compound  space group  system  theory  remark  result
molybdenum (100) surface, bare before adsorption, with 20.2 × 10¹⁴ F atoms/cm² adsorbed  -  A = 0.79 nm² per surface cell  RPBE//r2SCAN+rVV10  a rebuilt layer, which a real surface needn't reach; r2SCAN+rVV10 missed its lab check on level shifts; r2SCAN+rVV10's magnetism here may be an artefact  work function Φ 6.05 eV; ΔΦ relative to the unmodified surface 2.14 eV
RuAl(110) surface carrying 8.0 adsorbed bromine atoms per nm², with no adsorbates beforehand  -  A = 1.00 nm² per surface cell  rev-vdW-DF2//r2SCAN+rVV10  r2SCAN+rVV10 missed its lab check on level shifts; r2SCAN+rVV10's magnetism here may be an artefact  work function Φ 4.70 eV; ΔΦ relative to the unmodified surface -0.23 eV
bare Ru(0001)  -  0.76 nm² cell  r2SCAN+rVV10  -  work function Φ 5.08 eV
TiN(100) slab with N/Ti termination and a CH3CH(CH3)O adsorbate layer  -  lateral cell area: 1.07 nm²  rev-vdW-DF2  lies above a mixture of thinner and denser layers in rev-vdW-DF2  electron work function at a surface coverage of 1.9 nm⁻² 3.20 eV; adsorbate Bader charge, averaged over the adlayer, at 1.9 adsorbates/nm² -0.57 e; electron work function at a surface coverage of 2.8 nm⁻² 3.28 eV; adsorbate Bader charge, averaged over the adlayer, at 2.8 adsorbates/nm² -0.57 e
Ni2Si  Pnma  free-standing 0.47 nm diameter [010] nanowire, 6 atoms per repeat, as Ni4Si2  r²SCAN  this method missed its lab check on elements' work functions  work function 4.23 eV
tungsten (110) surface, bare before adsorption, with 4.7 × 10¹⁴ F atoms/cm² adsorbed  -  A = 0.85 nm² per surface cell  RPBE//r2SCAN+rVV10  r2SCAN+rVV10 missed its lab check on level shifts  work function Φ 4.74 eV; ΔΦ relative to the unmodified surface 0.10 eV
Ir  Fm-3m  free-standing 0.44 nm thick (111) film, number of atomic layers N = 2  r²SCAN  this method missed its lab check on elements' work functions  work function 5.46 eV
W lattice-matched in-plane to an Os(0001) substrate  -  2 ML coverage  r2SCAN+rVV10  -  work function Φ 5.46 eV; shortest bond from the contact layer to a substrate Os atom 2.73 angstrom; Bader charge per atom in the first layer 0.36 e; absolute value of the Hirshfeld-projected spin moment per atom, top layer 0.00 Bohr magnetons; d-band centre of the outermost atomic layer, referenced to the Fermi energy 0.20 eV
Pt(111) surface with a layer of adsorbed MeCp ligands  -  lateral cell area: 1.29 nm²  rev-vdW-DF2  a forced packing, past saturation  electron work function at a surface coverage of 3.9 nm⁻² 3.67 eV; adsorbate Bader charge, averaged over the adlayer, at 3.9 adsorbates/nm² -0.07 e
an adlayer of (CH3)3CN on Mo/N-terminated β-Mo2N(001)  -  1.08 nm² cell  rev-vdW-DF2  a forced packing, past saturation  electron work function at a surface coverage of 4.6 nm⁻² 2.83 eV; adsorbate Bader charge, averaged over the adlayer, at 4.6 adsorbates/nm² -0.79 e; electron work function at a surface coverage of 5.6 nm⁻² 2.98 eV; adsorbate Bader charge, averaged over the adlayer, at 5.6 adsorbates/nm² -0.65 e
initially bare Cu(111), after adsorbing 1.5 F per nm²  -  0.66 nm² cell  rev-vdW-DF2//r2SCAN+rVV10  r2SCAN+rVV10 missed its lab check on level shifts  work function Φ 5.28 eV; ΔΦ relative to the unmodified surface 0.22 eV
Co1 Si1  P213  free-standing 0.66 nm thick (100) film, 12 atomic layers, both surfaces ending in Co/Si, truncated 0.87 Å above the next Co/Si layer, ordered top-side N adsorbate layer, 5.2 × 10¹⁴ atoms/cm²  r²SCAN  this method missed its lab check on elements' work functions; magnetic here, unlike the bulk, perhaps spuriously  mean work function φ (upper and lower surfaces) 4.84 eV
layer of Br adatoms on the Si-terminated TiSi(210) surface (b < c < a setting)  -  lateral cell area: 0.97 nm²  rev-vdW-DF2  at best metastable in rev-vdW-DF2; lies above a mixture of thinner and denser layers in rev-vdW-DF2  electron work function at a surface coverage of 11.3 nm⁻² 5.70 eV; adsorbate Bader charge, averaged over the adlayer, at 11.3 adsorbates/nm² -0.42 e
NiAl  Pm-3m  free-standing 0.79 nm diameter [100] nanowire, 12 atoms per repeat, as Al6Ni6  RPBE on rescaled r2SCAN geometries  this method missed its lab check on elements' work functions  work function 4.27 eV
an adlayer of atomic O on Si/Ti-terminated C54-TiSi2(131) (axes a < b < c)  -  1.11 nm² cell  rev-vdW-DF2  the surface itself rearranges  electron work function at a surface coverage of 8.1 nm⁻² 5.28 eV; adsorbate Bader charge, averaged over the adlayer, at 8.1 adsorbates/nm² -1.50 e; electron work function at a surface coverage of 10.9 nm⁻² 5.38 eV; adsorbate Bader charge, averaged over the adlayer, at 10.9 adsorbates/nm² -1.52 e
Si2 W1  I4/mmm  free-standing 0.39 nm thick (001) film, 3 atomic planes, both surfaces ending in Si 1.29 Å above the adjacent W plane as cut  RPBE on rescaled r2SCAN geometries  this method missed its lab check on elements' work functions  work function 4.48 eV